{"compound": "c-In2O3", "system": "germanium substitutional on indium next to fluorine at an interstitial site (Ge_In–F_i), charge 0, on the In site with 6 O at 2.18 Å, atom: F with 4 In at 2.17 to 2.68 Å and 6 O at 2.43 to 2.71 Å, part of the defect", "method": "r2SCAN ΔSCF", "remark": "such values missed their lab check, which had only other elements", "core-level F 1s binding-energy shift (relative to F on O's site at charge +1) [eV]": -1.71, "initial-state part of the F 1s shift (relative to F on O's site at charge +1) [eV]": -1.89, "final-state (screening) part of the F 1s shift (relative to F on O's site at charge +1) [eV]": 0.18}
{"compound": "a stack of MoSe2, WSe2 and WSe2 (bottom to top) in AbA BcB CbC stacking", "system": "sites lettered from the bottom, anions in capitals, strained to a common lattice", "method": "rev-vdW-DF2", "remark": "not checked against measurements", "lattice constant [Å]": 3.297, "interlayer binding energy (per interface) [meV/Å²]": 22.71, "electrostatic potential step (vacuum above minus below) [mV]": -13.0, "out-of-plane 2D polarization (positive upward) [pC/m]": -0.115}
{"compound": "TiSi2(001) (Strukturbericht C54, clean surface)", "system": "B atom (bonded to 3 F, and to Si of the surface) of intact adsorbed BF3, coverage 0.64 per nm²", "method": "r2SCAN ΔSCF on r2SCAN+rVV10 geometries", "remark": "not checked against measurements; the thin slab distorts; the surface is metastable, as it has a lower form", "core-level B 1s binding-energy shift (relative to B bonded to 3 F in gaseous BF3, after adding the adsorbate-free surface's work function) [eV]": -6.70, "initial-state part of the B 1s shift (relative to B bonded to 3 F in gaseous BF3, after adding the adsorbate-free surface's work function) [eV]": -2.00, "final-state (screening) part of the B 1s shift (relative to B bonded to 3 F in gaseous BF3, after adding the adsorbate-free surface's work function) [eV]": -4.70}
{"compound": "solid Co(C9H15O2)3 (C9H15O2 has SMILES CCCCC(C(C)=O)=C(C)[O-])", "system": "molecular crystal, space group P-1, 2 formula units per primitive cell", "method": "rev-vdW-DF2", "remark": "this method missed its lab check on differences between like compounds; probably too high, as the crystal has no thermal expansion or disorder; a very soft mode may overstate the entropy and pressure", "sublimation entropy at 298 K and 1 bar [J/(mol K)]": 327}